{"formula": "Ta2AsO6F", "sg": "#74", "xc": "HSE06 with spin-orbit coupling where it matters, over all directions", "electron effective mass [m_e]": 0.78}
{"formula": "Cu2BeSiTe4", "sg": "#121", "xc": "HSE06 with spin-orbit coupling where it matters, over all directions", "electron effective mass [m_e]": 0.28}
{"formula": "stannite silver zinc tin sulfide", "xc": "HSE06 with spin-orbit coupling where it matters, over all directions", "electron effective mass [m_e]": 0.20}
{"formula": "HfSnO4", "sg": "#13", "xc": "r2SCAN+rVV10, without spin-orbit coupling, over all directions", "electron effective mass [m_e]": 0.49}
{"formula": "In3GaO6", "sg": "R-3", "xc": "r2SCAN+rVV10, without spin-orbit coupling, over all directions", "electron effective mass [m_e]": 0.22}
{"formula": "Bi3SbO7", "sg": "#2", "xc": "HSE06 with spin-orbit coupling where it matters, over all directions", "electron effective mass [m_e]": 0.99}
{"formula": "YMo2SbO9", "sg": "#15", "xc": "r2SCAN+rVV10, without spin-orbit coupling, over all directions", "electron effective mass [m_e]": 2.60}
{"formula": "SbSe2", "sg": "C2/m", "xc": "DFT (r2SCAN)", "electron effective mass [m_e]": 0.32}